First-principles data

r2SCAN+rVV10 gives polar o-ZrO2 co-doped on the cation sublattice with Ba (3.12%) and Mo (3.12%) (σ = 0, one Zr30BaMoO64 SQS supercell, coherent polarization reversal with polar/spacer layer exchange) a mean anion displacement relative to the cations of 0.565 Å and an effective anion charge averaged over the switching path of -1.96 e. r2SCAN+rVV10 gives wurtzite Zn0.67Mg0.33O alloyed with Ca at 8.33% of the cation sites (zero stress, one Zn28Mg16Ca4O48 SQS supercell, coherent switching path through the planar layered-hexagonal structure) a mean anion displacement relative to the cations of 1.158 Å and an effective anion charge averaged over the switching path of -2.01 e. r2SCAN+rVV10 predicts that polar o-HfO2 co-doped on the cation sublattice with Sr (3.12%) and Ta (6.25%) (σ = 0, one Hf29Ta2SrO64 SQS supercell, coherent polarization reversal with polar/spacer layer exchange) has a mean anion displacement relative to the cations of 0.574 Å and an effective anion charge averaged over the switching path of -1.95 e. r2SCAN+rVV10 predicts that polar orthorhombic (Pca21) ZrO2 with La on 6.25% of the cation sites and compensating vacancies on 1.56% of the O sites ((001) film at 0% biaxial strain, one quasi-random Zr30La2O63 cell, uniform polarization reversal with the polar and spacer layers swapping roles) has a mean anion displacement relative to the cations of 0.423 Å and an effective anion charge averaged over the switching path of -1.97 e. r2SCAN+rVV10 gives wurtzite AlN co-doped with Mg (16.7% of cation sites) and Ti (16.7% of cation sites) ((0001)-oriented film at +2% epitaxial strain, biaxial, one Al32Mg8Ti8N48 special quasirandom structure, uniform switching through the hexagonal layered (h-BN-type) phase) a mean anion displacement relative to the cations of 1.018 Å and an effective anion charge averaged over the switching path of -3.09 e. r2SCAN+rVV10 gives Pca2₁ ZrO2 with 6.25% Nd on cation sites, compensated by vacancies on 1.56% of O sites ((001) film with ε_xx = ε_yy = +2% in the film plane, one Zr30Nd2O63 SQS supercell, all polar units switched together via the tetragonal phase) (remark: the tetragonal structure is distorted) a mean anion displacement relative to the cations of 0.469 Å and an effective anion charge averaged over the switching path of -1.88 e. r2SCAN+rVV10 predicts that wurtzite GaN co-doped with Zn (12.5% of cation sites) and Sn (12.5% of cation sites) (zero stress, one Ga36Zn6Sn6N48 SQS supercell, coherent switching path through the planar layered-hexagonal structure) has a mean anion displacement relative to the cations of 1.284 Å and an effective anion charge averaged over the switching path of -2.98 e.